Relaxed structures from a DFT study of these cases:
- tricarbonyl(trimethylenemethane)ruthenium adsorbed on a full inhibitor layer of (dimethylamino)dimethyl(octyl)silane (bound by SiMe2(nOct)(NMe2) → SiC12H28N* + ½ H2; 1.3 per nm²) on bare Cu(111)
- the reaction Ru(tmm)(CO)3 → Ru(tmm)(CO)2* + CO* (Ru(tmm)(CO)3 = tricarbonyl(trimethylenemethane)ruthenium) at a full inhibitor layer of (dimethylamino)dimethyl(octyl)silane (bound by SiMe2(nOct)(NMe2) → SiC12H28N* + ½ H2; 1.3 per nm²) on bare Cu(111)
- tricarbonyl(trimethylenemethane)ruthenium adsorbed on a full inhibitor layer of (dimethylamino)dimethyl(octyl)silane (bound by SiMe2(nOct)(NMe2) → SiC12H28N* + ½ H2; 1.3 per nm²), less one molecule per cell, on bare Cu(111)
- the reaction Ru(tmm)(CO)3 → Ru(tmm)(CO)2* + CO* (Ru(tmm)(CO)3 = tricarbonyl(trimethylenemethane)ruthenium) at a full inhibitor layer of (dimethylamino)dimethyl(octyl)silane (bound by SiMe2(nOct)(NMe2) → SiC12H28N* + ½ H2; 1.3 per nm²), less one molecule per cell, on bare Cu(111)

They can include metastable forms and reference structures, such as a clean host or a free molecule. Learned potentials proposed many of the starting structures, and made any amorphous part.

A slab (C31Cu108H62N2O3RuSi2), relaxed in r2SCAN+rVV10 with the first 54 atoms held:
209
Lattice="13.0813 0 0 -6.5407 11.3288 0 0 0 30" pbc="T T F"
Cu 2.907 0 6
Cu 7.267 0 6
Cu 11.628 0 6
Cu 0.727 1.259 6
Cu 5.087 1.259 6
Cu 9.448 1.259 6
Cu -1.454 2.518 6
Cu 2.907 2.518 6
Cu 7.267 2.518 6
Cu 0.727 3.776 6
Cu 5.087 3.776 6
Cu 9.448 3.776 6
Cu -1.454 5.035 6
Cu 2.907 5.035 6
Cu 7.267 5.035 6
Cu -3.634 6.294 6
Cu 0.727 6.294 6
Cu 5.087 6.294 6
Cu -1.454 7.553 6
Cu 2.907 7.553 6
Cu 7.267 7.553 6
Cu -3.634 8.811 6
Cu 0.727 8.811 6
Cu 5.087 8.811 6
Cu -5.814 10.07 6
Cu -1.453 10.07 6
Cu 2.907 10.07 6
Cu 1.454 0 8.056
Cu 5.814 0 8.056
Cu 10.174 0 8.056
Cu -0.727 1.259 8.056
Cu 3.634 1.259 8.056
Cu 7.994 1.259 8.056
Cu 1.454 2.518 8.056
Cu 5.814 2.518 8.056
Cu 10.174 2.518 8.056
Cu -0.727 3.776 8.056
Cu 3.634 3.776 8.056
Cu 7.994 3.776 8.056
Cu -2.907 5.035 8.056
Cu 1.454 5.035 8.056
Cu 5.814 5.035 8.056
Cu -0.727 6.294 8.056
Cu 3.634 6.294 8.056
Cu 7.994 6.294 8.056
Cu -2.907 7.553 8.056
Cu 1.454 7.553 8.056
Cu 5.814 7.553 8.056
Cu -5.087 8.811 8.056
Cu -0.727 8.811 8.056
Cu 3.634 8.811 8.056
Cu -2.907 10.07 8.056
Cu 1.454 10.07 8.056
Cu 5.814 10.07 8.056
Cu 6.54 1.237 10.098
Cu 2.167 1.25 10.081
Cu 10.891 1.271 10.142
Cu -0.013 2.515 10.112
Cu 4.358 2.499 10.07
Cu 8.719 2.504 10.082
Cu -2.17 3.763 10.101
Cu 2.163 3.763 10.088
Cu 6.547 3.757 10.107
Cu -0.01 5.018 10.109
Cu 4.367 5.046 10.112
Cu 8.715 5.03 10.082
Cu -2.198 6.286 10.135
Cu 2.154 6.283 10.092
Cu 6.512 6.295 10.137
Cu -0.019 7.533 10.106
Cu 4.366 7.517 10.133
Cu 8.708 7.551 10.099
Cu -2.185 8.799 10.051
Cu 2.171 8.8 10.074
Cu 6.545 8.78 10.126
Cu -4.363 10.052 10.091
Cu 4.355 10.056 10.074
Cu -2.181 11.289 10.116
Cu 2.162 11.312 10.093
Cu 6.531 11.322 10.08
Cu -0.013 10.077 10.173
Cu 2.879 0.01 12.129
Cu 0.729 1.232 12.102
Cu 5.049 1.235 12.101
Cu 9.435 1.218 12.119
Cu 2.913 2.497 12.088
Cu 7.246 2.509 12.136
Cu 5.067 3.741 12.078
Cu 9.466 3.777 12.076
Cu 2.888 5.023 12.074
Cu 7.259 5.003 12.104
Cu 9.408 6.291 12.135
Cu 2.871 7.534 12.106
Cu -3.649 8.846 12.132
Cu 0.746 8.788 12.124
Cu 5.072 8.801 12.113
Cu 2.916 10.019 12.091
Cu 7.255 10.074 12.114
Cu 5.085 11.292 12.099
Cu 0.761 3.769 12.179
Cu -1.466 5.048 12.18
Cu 0.705 6.269 12.175
Cu 7.267 7.536 12.234
Cu -1.449 7.557 12.154
Cu 11.629 2.505 12.251
Cu 5.038 6.267 12.349
Cu -1.456 10.07 12.269
Cu 0.725 11.322 12.279
C -2.231 8.748 13.558
C 7.964 1.201 13.817
H 9.047 1.382 14.019
C 7.809 6.752 14.027
H 7.515 2.197 14.05
H 8.007 5.679 14.197
Ru -0.612 3.873 14.422
H 8.68 7.271 14.445
H 5.299 9.254 14.382
C 11.745 2.125 14.472
H 4.444 4.066 14.453
H 5.283 1.74 14.578
C 1.191 3.366 14.588
H -2.756 5.876 14.578
N 4.993 6.109 14.553
H 6.177 4.351 14.69
H 2.895 5.912 14.668
O -2.361 8.61 14.72
H -0.455 6.787 14.781
H 3.479 7.58 14.751
H -5.929 10.543 14.766
O 11.364 1.115 14.917
H 1.405 9.188 14.92
O 2.247 3.108 14.995
C 5.178 4.701 14.959
C 3.686 6.556 15.067
Si 6.367 7.119 15.136
H 2.937 10.065 15.059
H 3.971 0.768 15.236
C -2.452 5.021 15.165
C 5.832 8.9 15.278
Si 7.597 0.268 15.412
C 4.984 1.134 15.441
C -0.208 5.919 15.38
H 9.835 4.364 15.506
C 1.936 9.955 15.492
N 5.896 0.022 15.627
C 7.011 9.844 15.603
H -5.118 9.3 15.682
C -1.263 5.14 15.948
H 0.746 5.946 15.894
H 5.039 4.578 16.042
H 5.092 8.946 16.088
H 3.648 6.504 16.166
H 1.499 0.943 16.261
H 4.923 1.8 16.32
H 9.4 1.562 16.405
H 7.893 2.442 16.454
H 2.058 9.601 16.52
C -0.849 3.955 16.623
H -2.113 10.19 16.563
C 8.338 1.461 16.674
H -0.476 9.57 16.736
C -1.071 10.484 16.714
H 5.835 11.164 16.815
H 7.253 5.592 16.928
C 6.788 6.58 16.885
C 6.794 10.64 16.885
H -1.604 3.265 16.985
C 1.361 0.32 17.153
H 0.095 3.952 17.155
H 7.504 7.288 17.312
H -4.232 11.117 17.302
H 5.91 6.572 17.538
H 2.309 2.831 17.627
H 9.004 3.779 17.7
H 6.707 9.947 17.732
H -0.999 10.968 17.701
H -3.342 5.997 17.982
H -2.558 8.368 18.057
C 8.233 1.178 18.174
H 0.09 1.696 18.183
C 1.067 1.226 18.345
H 4.737 3.322 18.309
H 8.486 0.133 18.381
H 3.828 1.001 18.465
H 7.195 1.313 18.501
C 2.119 2.309 18.574
H 10.195 1.841 18.749
C 8.919 3.567 18.771
C 9.154 2.08 19.004
H 7.887 3.825 19.047
C 3.441 1.784 19.124
C -3.382 5.94 19.078
C -2.602 8.334 19.149
H 0.963 0.619 19.253
C 4.488 2.879 19.278
H 1.727 3.061 19.269
H -2.162 4.179 19.267
H 8.689 6.265 19.356
H -1.357 6.588 19.362
C 9.891 4.489 19.497
H -3.59 8.694 19.45
H -1.862 9.037 19.536
C -2.363 6.915 19.648
H 5.414 2.497 19.714
H 4.124 3.684 19.922
H 3.26 1.305 20.093
H 9.038 1.85 20.069
H 9.775 4.388 20.582
H -2.397 6.889 20.743

A slab (C31Cu108H62N2O3RuSi2), relaxed in r2SCAN+rVV10 with the first 54 atoms held:
209
Lattice="13.0813 0 0 -6.5407 11.3288 0 0 0 30" pbc="T T F"
Cu 2.907 0 6
Cu 7.267 0 6
Cu 11.628 0 6
Cu 0.727 1.259 6
Cu 5.087 1.259 6
Cu 9.448 1.259 6
Cu -1.454 2.518 6
Cu 2.907 2.518 6
Cu 7.267 2.518 6
Cu 0.727 3.776 6
Cu 5.087 3.776 6
Cu 9.448 3.776 6
Cu -1.454 5.035 6
Cu 2.907 5.035 6
Cu 7.267 5.035 6
Cu -3.634 6.294 6
Cu 0.727 6.294 6
Cu 5.087 6.294 6
Cu -1.454 7.553 6
Cu 2.907 7.553 6
Cu 7.267 7.553 6
Cu -3.634 8.811 6
Cu 0.727 8.811 6
Cu 5.087 8.811 6
Cu -5.814 10.07 6
Cu -1.453 10.07 6
Cu 2.907 10.07 6
Cu 1.454 0 8.056
Cu 5.814 0 8.056
Cu 10.174 0 8.056
Cu -0.727 1.259 8.056
Cu 3.634 1.259 8.056
Cu 7.994 1.259 8.056
Cu 1.454 2.518 8.056
Cu 5.814 2.518 8.056
Cu 10.174 2.518 8.056
Cu -0.727 3.776 8.056
Cu 3.634 3.776 8.056
Cu 7.994 3.776 8.056
Cu -2.907 5.035 8.056
Cu 1.454 5.035 8.056
Cu 5.814 5.035 8.056
Cu -0.727 6.294 8.056
Cu 3.634 6.294 8.056
Cu 7.994 6.294 8.056
Cu -2.907 7.553 8.056
Cu 1.454 7.553 8.056
Cu 5.814 7.553 8.056
Cu -5.087 8.811 8.056
Cu -0.727 8.811 8.056
Cu 3.634 8.811 8.056
Cu -2.907 10.07 8.056
Cu 1.454 10.07 8.056
Cu 5.814 10.07 8.056
Cu 6.562 1.224 10.123
Cu 2.183 1.278 10.12
Cu 10.888 1.251 10.071
Cu -0.014 2.511 10.072
Cu 4.327 2.506 10.127
Cu 8.726 2.519 10.109
Cu 2.201 3.769 10.146
Cu 6.527 3.757 10.082
Cu 10.886 3.785 10.131
Cu -0.021 5.023 10.107
Cu 4.34 5.029 10.121
Cu 8.711 5.004 10.057
Cu -2.171 6.274 10.082
Cu 2.181 6.283 10.114
Cu 6.545 6.279 10.102
Cu -0.022 7.536 10.115
Cu 4.341 7.533 10.099
Cu 8.68 7.57 10.07
Cu -2.21 8.778 10.136
Cu 2.171 8.79 10.091
Cu 6.534 8.799 10.091
Cu -4.352 10.056 10.084
Cu 0.012 10.078 10.122
Cu 4.336 10.051 10.108
Cu -2.174 11.315 10.068
Cu 6.545 11.303 10.085
Cu 2.167 11.288 10.167
Cu 9.384 6.302 11.949
Cu 2.942 0.002 12.065
Cu 5.095 1.241 12.089
Cu 0.703 1.252 12.082
Cu 9.466 1.264 12.098
Cu 7.272 2.502 12.114
Cu 11.616 2.491 12.103
Cu 0.702 3.746 12.069
Cu 5.104 3.748 12.109
Cu 7.288 4.968 12.121
Cu 0.703 6.272 12.11
Cu 5.106 6.263 12.127
Cu 0.667 8.775 12.091
Cu 5.108 8.8 12.099
Cu -5.777 10.109 12.116
Cu -1.475 10.053 12.098
Cu 5.088 11.322 12.087
Cu 2.901 5.046 12.249
Cu -1.518 7.517 12.23
Cu 7.246 7.499 12.181
Cu 2.88 7.565 12.166
Cu 2.916 10.009 12.235
Cu 9.432 3.779 12.256
Cu -1.451 5.005 12.263
Cu -3.676 8.806 12.251
Cu 2.893 2.494 12.372
Cu 0.744 11.316 12.354
C 6.054 7.697 13.968
C -4.925 9.006 14.034
C 2.693 9.022 14.02
H 5.529 8.659 14.052
H -5.539 9.911 14.144
C 2.626 5.438 14.177
H 1.837 8.359 14.232
H 10.828 0.556 14.35
Ru -3.038 5.784 14.268
C 7.445 7.784 14.31
H 0.974 1.119 14.406
C -1.281 5.044 14.394
H 1.603 5.749 14.417
H 5.503 6.871 14.417
H 3.561 8.495 14.433
H 3.269 6.269 14.498
H -3.969 9.129 14.541
H -1.206 10.736 14.483
H 3.124 0.363 14.65
N 2.631 2.409 14.607
H 0.55 2.826 14.618
H 5.527 3.941 14.614
N 0.852 11.244 14.562
H 6.274 1.69 14.674
H 8.001 1.939 14.691
H 4.501 1.457 14.756
H -0.132 9.373 14.767
C 1.24 2.048 14.931
O -0.358 4.709 15.026
C 8.069 6.654 15.014
C -0.295 10.425 15.005
C 3.478 1.307 15.083
C 7.21 1.287 15.058
H 7.359 5.831 15.093
Si 2.39 10.481 15.14
C -2.368 7.278 15.195
H 6.137 10.653 15.207
C 10.266 0.475 15.294
Si 3.105 4.026 15.282
H 9.774 1.442 15.413
C 9.424 4.409 15.402
C 4.956 4.028 15.547
O -2.009 8.102 15.925
H 1.11 1.875 16.007
H 5.223 4.987 16.004
H 8.345 6.978 16.02
H 5.07 9.531 16.022
H -0.463 10.516 16.087
H 3.463 1.204 16.178
H 7.189 1.332 16.157
H 5.299 3.246 16.227
O 9.066 3.672 16.216
C 5.659 10.447 16.171
C 11.261 0.282 16.446
H 11.856 1.197 16.563
H 7.479 9.51 16.797
H 1.214 4.231 16.888
H 1.323 9.021 16.863
C 2.068 9.819 16.87
C 2.297 4.367 16.958
H 2.427 5.456 17.027
C 6.717 10.166 17.231
H 2.99 9.401 17.283
H 10.729 0.143 17.392
H -5.851 11.098 17.505
H 1.726 10.594 17.561
H 2.415 1.644 17.842
H 3.919 3.642 18.211
H 5.595 8.606 18.177
H -1.288 8.929 18.199
C 2.829 3.735 18.252
H -4.181 8.577 18.32
H 7.701 7.308 18.482
C 6.142 9.509 18.482
H -2.801 11.113 18.465
C 2.205 2.39 18.616
H 1.115 2.507 18.632
H -0.361 11.261 18.594
H 5.404 10.174 18.941
C 8.216 8.105 19.033
H 2.625 4.418 19.085
H 0.245 8.883 19.07
C -0.793 9.212 19.13
H 4.758 1.965 19.348
C -0.892 10.71 19.38
C 7.186 9.119 19.525
C -2.329 11.212 19.452
H -3.287 6.822 19.808
H -1.271 8.655 19.939
H -5.376 10.017 19.881
C 4.113 1.319 19.956
C 2.685 1.868 19.97
H -2.905 10.564 20.125
C -4.063 7.496 20.175
H 2.011 1.08 20.325
H -0.382 10.959 20.318
H 6.671 8.701 20.397
H 2.608 2.684 20.698
H 8.37 6.93 20.848
H -3.575 8.273 20.766
H 4.529 1.353 20.968

A slab (C19Cu108H34NO3RuSi), relaxed in r2SCAN+rVV10 with the first 54 atoms held:
167
Lattice="13.0813 0 0 -6.5407 11.3288 0 0 0 25" pbc="T T F"
Cu 2.907 0 6
Cu 7.267 0 6
Cu 11.628 0 6
Cu 0.727 1.259 6
Cu 5.087 1.259 6
Cu 9.448 1.259 6
Cu -1.454 2.518 6
Cu 2.907 2.518 6
Cu 7.267 2.518 6
Cu 0.727 3.776 6
Cu 5.087 3.776 6
Cu 9.448 3.776 6
Cu -1.454 5.035 6
Cu 2.907 5.035 6
Cu 7.267 5.035 6
Cu -3.634 6.294 6
Cu 0.727 6.294 6
Cu 5.087 6.294 6
Cu -1.454 7.553 6
Cu 2.907 7.553 6
Cu 7.267 7.553 6
Cu -3.634 8.811 6
Cu 0.727 8.811 6
Cu 5.087 8.811 6
Cu -5.814 10.07 6
Cu -1.453 10.07 6
Cu 2.907 10.07 6
Cu 1.454 0 8.056
Cu 5.814 0 8.056
Cu 10.174 0 8.056
Cu -0.727 1.259 8.056
Cu 3.634 1.259 8.056
Cu 7.994 1.259 8.056
Cu 1.454 2.518 8.056
Cu 5.814 2.518 8.056
Cu 10.174 2.518 8.056
Cu -0.727 3.776 8.056
Cu 3.634 3.776 8.056
Cu 7.994 3.776 8.056
Cu -2.907 5.035 8.056
Cu 1.454 5.035 8.056
Cu 5.814 5.035 8.056
Cu -0.727 6.294 8.056
Cu 3.634 6.294 8.056
Cu 7.994 6.294 8.056
Cu -2.907 7.553 8.056
Cu 1.454 7.553 8.056
Cu 5.814 7.553 8.056
Cu -5.087 8.811 8.056
Cu -0.727 8.811 8.056
Cu 3.634 8.811 8.056
Cu -2.907 10.07 8.056
Cu 1.454 10.07 8.056
Cu 5.814 10.07 8.056
Cu 2.182 1.22 10.107
Cu 6.534 1.235 10.094
Cu 10.898 1.251 10.089
Cu -0.004 2.51 10.083
Cu 4.352 2.504 10.066
Cu 8.713 2.506 10.086
Cu 2.182 3.792 10.119
Cu 6.534 3.774 10.081
Cu 10.886 3.768 10.093
Cu -0.012 5.027 10.08
Cu 4.337 5.041 10.145
Cu 8.69 5.024 10.109
Cu -2.188 6.286 10.082
Cu 2.184 6.263 10.131
Cu 6.526 6.273 10.084
Cu 4.368 7.523 10.111
Cu -4.357 7.557 10.124
Cu -0.004 7.555 10.1
Cu 2.163 8.802 10.09
Cu 6.542 8.792 10.082
Cu -4.35 10.054 10.126
Cu -0.034 10.059 10.119
Cu 4.359 10.058 10.067
Cu -2.192 11.293 10.143
Cu 2.158 11.32 10.095
Cu 6.543 11.318 10.088
Cu -2.189 8.815 10.152
Cu 11.621 0.001 12.112
Cu 0.702 1.26 12.101
Cu 5.076 1.269 12.096
Cu 9.445 1.255 12.116
Cu 2.899 2.507 12.06
Cu 7.273 2.501 12.114
Cu 11.612 2.51 12.125
Cu 5.096 3.724 12.067
Cu 0.702 3.767 12.099
Cu 9.432 3.756 12.136
Cu -1.459 5.008 12.128
Cu 9.453 6.237 12.102
Cu 0.714 6.274 12.113
Cu -1.453 7.49 12.117
Cu 7.25 7.543 12.092
Cu 2.898 7.55 12.093
Cu 5.084 8.824 12.096
Cu 7.242 10.05 12.095
Cu 2.942 10.067 12.069
Cu 0.713 11.327 12.149
Cu 7.243 5.013 12.172
Cu 5.114 6.286 12.214
Cu 0.712 8.788 12.15
Cu -3.619 8.75 12.282
Cu -1.426 10.055 12.333
Cu -3.63 11.322 12.269
Cu 2.91 5.014 12.351
C 0.246 10.125 13.896
C 5.885 6.007 14.058
H 0.879 9.243 14.107
H 0.903 10.998 14.084
C 2.119 0.121 14.239
H 6.461 5.103 14.317
H 2.904 7.87 14.32
C -3.956 8.323 14.326
H 2.953 2.741 14.424
H 6.502 6.845 14.404
N 3.145 4.844 14.549
H 5.167 8.934 14.52
H 3.103 10.306 14.536
H 11.81 0.135 14.619
O 1.325 0.899 14.615
H 4.622 3.32 14.566
Ru -3.102 10.06 14.616
H 9.692 1.465 14.718
H -1.241 2.688 14.652
H 5.363 0.952 14.826
H 1.133 4.253 14.786
H -1.211 5.3 14.783
H 1.39 6.002 14.827
O 8.738 7.315 14.775
C 3.594 3.485 14.906
H 9.746 4.017 14.853
C -0.827 10.156 14.905
H -1.04 8.015 15.039
C 1.806 5.042 15.138
Si 4.368 6.043 15.127
C 3.524 7.71 15.221
C 5.106 0.039 15.359
C 4.471 8.899 15.377
C 3.726 10.223 15.443
C 11.164 0.117 15.512
C -1.346 8.961 15.482
C 10.377 1.416 15.581
C 11.247 2.663 15.582
C 10.446 3.951 15.7
C -1.761 5.195 15.727
H -2.357 6.097 15.861
H 3.547 3.319 15.99
H 2.817 7.688 16.061
H 1.836 4.999 16.236
H 5.1 8.779 16.269
H 3.029 10.213 16.291
H 11.844 0.043 16.371
H 4.941 0.167 16.423
H -1.103 2.604 16.4
C -3.815 10.072 16.36
H 9.738 1.412 16.474
H -1.026 5.144 16.536
H 9.826 3.911 16.604
H -1.522 8.925 16.55
H 5.439 4.66 16.925
C 4.844 5.574 16.883
H 5.457 6.375 17.305
O -4.299 10.081 17.399
H 3.976 5.449 17.536

A slab (C12Cu108H28NSi), relaxed in r2SCAN+rVV10 with the first 54 atoms held:
150
Lattice="13.0813 0 0 -6.5407 11.3288 0 0 0 25" pbc="T T F"
Cu 2.907 0 6
Cu 7.267 0 6
Cu 11.628 0 6
Cu 0.727 1.259 6
Cu 5.087 1.259 6
Cu 9.448 1.259 6
Cu -1.454 2.518 6
Cu 2.907 2.518 6
Cu 7.267 2.518 6
Cu 0.727 3.776 6
Cu 5.087 3.776 6
Cu 9.448 3.776 6
Cu -1.454 5.035 6
Cu 2.907 5.035 6
Cu 7.267 5.035 6
Cu -3.634 6.294 6
Cu 0.727 6.294 6
Cu 5.087 6.294 6
Cu -1.454 7.553 6
Cu 2.907 7.553 6
Cu 7.267 7.553 6
Cu -3.634 8.811 6
Cu 0.727 8.811 6
Cu 5.087 8.811 6
Cu -5.814 10.07 6
Cu -1.453 10.07 6
Cu 2.907 10.07 6
Cu 1.454 0 8.056
Cu 5.814 0 8.056
Cu 10.174 0 8.056
Cu -0.727 1.259 8.056
Cu 3.634 1.259 8.056
Cu 7.994 1.259 8.056
Cu 1.454 2.518 8.056
Cu 5.814 2.518 8.056
Cu 10.174 2.518 8.056
Cu -0.727 3.776 8.056
Cu 3.634 3.776 8.056
Cu 7.994 3.776 8.056
Cu -2.907 5.035 8.056
Cu 1.454 5.035 8.056
Cu 5.814 5.035 8.056
Cu -0.727 6.294 8.056
Cu 3.634 6.294 8.056
Cu 7.994 6.294 8.056
Cu -2.907 7.553 8.056
Cu 1.454 7.553 8.056
Cu 5.814 7.553 8.056
Cu -5.087 8.811 8.056
Cu -0.727 8.811 8.056
Cu 3.634 8.811 8.056
Cu -2.907 10.07 8.056
Cu 1.454 10.07 8.056
Cu 5.814 10.07 8.056
Cu 2.168 1.239 10.084
Cu 6.534 1.245 10.088
Cu 10.893 1.248 10.098
Cu -0.004 2.503 10.089
Cu 4.351 2.5 10.08
Cu 8.715 2.507 10.092
Cu 2.19 3.784 10.135
Cu 6.539 3.775 10.094
Cu 10.89 3.766 10.097
Cu -0.007 5.02 10.091
Cu 8.696 5.027 10.12
Cu -2.187 6.282 10.091
Cu 2.188 6.257 10.137
Cu 6.528 6.279 10.098
Cu -0.004 7.538 10.091
Cu 4.364 7.521 10.12
Cu 8.706 7.537 10.102
Cu -2.188 8.796 10.095
Cu 2.172 8.795 10.087
Cu 6.534 8.793 10.097
Cu -4.367 10.055 10.092
Cu -0.009 10.057 10.096
Cu 4.348 10.057 10.089
Cu -2.19 11.309 10.093
Cu 2.168 11.32 10.094
Cu 6.531 11.313 10.093
Cu 4.343 5.037 10.15
Cu 0.715 1.238 12.13
Cu 5.083 1.214 12.12
Cu 9.434 1.243 12.131
Cu 2.889 2.46 12.096
Cu 7.265 2.483 12.126
Cu 11.614 2.504 12.131
Cu 0.699 3.749 12.113
Cu 5.089 3.699 12.074
Cu 9.427 3.762 12.138
Cu -1.465 5.019 12.127
Cu 0.702 6.278 12.117
Cu 9.448 6.28 12.128
Cu -1.463 7.537 12.134
Cu 2.887 7.55 12.108
Cu 7.272 7.554 12.14
Cu -3.641 8.792 12.139
Cu 0.71 8.791 12.129
Cu 5.077 8.831 12.105
Cu -1.466 10.044 12.138
Cu 2.886 10.065 12.122
Cu 7.264 10.06 12.135
Cu -3.644 11.297 12.133
Cu 0.712 11.305 12.136
Cu 5.08 11.323 12.128
Cu 7.245 5.017 12.189
Cu 5.116 6.289 12.218
Cu 2.908 5.001 12.355
C 5.893 6.052 14.066
H 6.463 5.144 14.324
H 6.51 6.895 14.411
H 2.85 7.894 14.354
H 2.885 2.765 14.476
N 3.137 4.871 14.547
H 5.093 9.011 14.504
H 4.571 3.3 14.579
H 2.971 10.325 14.62
H 11.714 0.178 14.652
H 9.573 1.466 14.704
H -1.343 2.708 14.679
H 9.608 3.986 14.688
H -1.317 5.27 14.69
H 1.115 4.315 14.776
H 1.394 6.059 14.804
C 3.556 3.506 14.93
C 1.796 5.098 15.126
Si 4.362 6.076 15.126
C 3.501 7.734 15.232
C 4.423 8.943 15.379
C 11.059 0.162 15.541
H -2.578 6.153 15.543
C 3.646 10.248 15.49
C 10.245 1.447 15.579
C 11.091 2.711 15.573
C 10.261 3.987 15.576
C -1.969 5.247 15.572
H 3.523 3.372 16.018
H 2.814 7.693 16.088
H 1.818 5.064 16.225
H 5.082 8.828 16.248
H 11.732 0.117 16.406
H -1.308 2.71 16.434
H 9.59 3.987 16.442
H 2.991 10.211 16.369
H 9.589 1.444 16.458
H -1.328 5.294 16.457
H 5.441 4.692 16.919
C 4.836 5.6 16.881
H 5.435 6.406 17.311
H 3.967 5.46 17.529

A slab (C19Cu108H34NO3RuSi), relaxed in r2SCAN+rVV10 with the first 54 atoms held:
167
Lattice="13.0813 0 0 -6.5407 11.3288 0 0 0 25" pbc="T T F"
Cu 2.907 0 6
Cu 7.267 0 6
Cu 11.628 0 6
Cu 0.727 1.259 6
Cu 5.087 1.259 6
Cu 9.448 1.259 6
Cu -1.454 2.518 6
Cu 2.907 2.518 6
Cu 7.267 2.518 6
Cu 0.727 3.776 6
Cu 5.087 3.776 6
Cu 9.448 3.776 6
Cu -1.454 5.035 6
Cu 2.907 5.035 6
Cu 7.267 5.035 6
Cu -3.634 6.294 6
Cu 0.727 6.294 6
Cu 5.087 6.294 6
Cu -1.454 7.553 6
Cu 2.907 7.553 6
Cu 7.267 7.553 6
Cu -3.634 8.811 6
Cu 0.727 8.811 6
Cu 5.087 8.811 6
Cu -5.814 10.07 6
Cu -1.453 10.07 6
Cu 2.907 10.07 6
Cu 1.454 0 8.056
Cu 5.814 0 8.056
Cu 10.174 0 8.056
Cu -0.727 1.259 8.056
Cu 3.634 1.259 8.056
Cu 7.994 1.259 8.056
Cu 1.454 2.518 8.056
Cu 5.814 2.518 8.056
Cu 10.174 2.518 8.056
Cu -0.727 3.776 8.056
Cu 3.634 3.776 8.056
Cu 7.994 3.776 8.056
Cu -2.907 5.035 8.056
Cu 1.454 5.035 8.056
Cu 5.814 5.035 8.056
Cu -0.727 6.294 8.056
Cu 3.634 6.294 8.056
Cu 7.994 6.294 8.056
Cu -2.907 7.553 8.056
Cu 1.454 7.553 8.056
Cu 5.814 7.553 8.056
Cu -5.087 8.811 8.056
Cu -0.727 8.811 8.056
Cu 3.634 8.811 8.056
Cu -2.907 10.07 8.056
Cu 1.454 10.07 8.056
Cu 5.814 10.07 8.056
Cu 2.168 1.235 10.106
Cu 6.54 1.233 10.094
Cu 10.903 1.248 10.093
Cu 0.006 2.495 10.104
Cu 4.348 2.5 10.066
Cu 8.718 2.503 10.086
Cu 2.185 3.792 10.13
Cu 6.533 3.769 10.077
Cu 10.895 3.766 10.091
Cu -0.007 5.021 10.084
Cu 4.342 5.046 10.147
Cu 8.699 5.017 10.098
Cu -2.188 6.29 10.088
Cu 2.188 6.263 10.133
Cu 6.525 6.278 10.082
Cu -0.008 7.546 10.094
Cu 4.365 7.533 10.102
Cu 8.699 7.532 10.102
Cu -2.181 8.815 10.139
Cu 2.172 8.802 10.083
Cu 6.551 8.805 10.107
Cu -4.36 10.053 10.104
Cu -0.014 10.059 10.111
Cu 4.36 10.064 10.074
Cu -6.524 11.326 10.14
Cu -2.182 11.294 10.117
Cu 2.158 11.321 10.108
Cu 9.429 1.247 12.123
Cu 5.072 1.262 12.076
Cu 2.915 2.512 12.077
Cu 7.268 2.502 12.116
Cu 11.589 2.517 12.12
Cu 5.098 3.727 12.068
Cu 9.43 3.748 12.135
Cu 0.715 3.793 12.113
Cu -1.457 5.012 12.126
Cu 7.248 5.001 12.137
Cu 9.448 6.214 12.096
Cu 0.706 6.281 12.123
Cu -1.462 7.513 12.136
Cu 7.218 7.521 12.14
Cu 2.897 7.564 12.098
Cu -3.664 8.712 12.138
Cu 0.739 8.767 12.114
Cu 5.077 8.849 12.09
Cu 2.911 10.072 12.092
Cu 5.077 11.325 12.124
Cu 0.719 1.254 12.217
Cu 5.107 6.306 12.197
Cu -5.781 10.048 12.197
Cu -3.622 11.3 12.153
Cu 0.701 11.319 12.182
Cu -1.385 10.029 12.306
Cu 2.927 5.043 12.361
C 0.883 1.634 13.994
C 5.948 6.36 14.029
C -0.105 10.34 14.066
H 0.6 11.193 14.159
H 6.609 5.533 14.33
H 6.474 7.275 14.344
H 2.826 8.039 14.32
H 0.454 9.429 14.304
Ru -3.195 9.873 14.31
H 4.818 1.191 14.407
C -3.749 8.077 14.357
H 3.211 2.91 14.47
H 5.022 9.249 14.501
H 11.543 0.39 14.614
H 4.832 3.602 14.603
N 3.263 5.029 14.556
H 2.87 10.494 14.569
H -1.517 2.928 14.658
H 9.428 1.729 14.779
H 1.269 4.383 14.836
O 9.01 7.029 14.755
C 3.794 3.706 14.94
H 1.479 6.133 14.853
H -1.254 5.503 14.957
C -1.201 10.526 15.035
C 4.542 0.367 15.061
O 0.988 1.863 15.112
H 9.622 4.396 15.094
Si 4.427 6.305 15.104
C 1.927 5.19 15.166
C 3.473 7.912 15.207
C 4.341 9.157 15.366
C 10.918 0.357 15.523
C -4.576 10.298 15.468
C 3.52 10.435 15.459
C 10.131 1.655 15.625
C 11.045 2.871 15.63
H -1.169 8.485 15.749
C -1.679 9.44 15.828
C 10.36 4.202 15.884
C -1.716 5.345 15.94
H 4.048 0.654 15.982
H 3.759 3.56 16.027
H 2.783 7.834 16.059
H -2.186 6.282 16.237
H 4.992 9.07 16.244
O -5.435 10.465 16.221
H 1.978 5.159 16.264
H 2.847 10.383 16.325
H 11.622 0.284 16.36
H -1.247 2.723 16.378
H 9.517 1.645 16.534
H -0.916 5.121 16.652
H 9.8 4.151 16.825
H -2.113 9.653 16.798
H 5.611 5.001 16.891
C 4.96 5.876 16.853
H 5.53 6.718 17.257
H 4.113 5.704 17.524
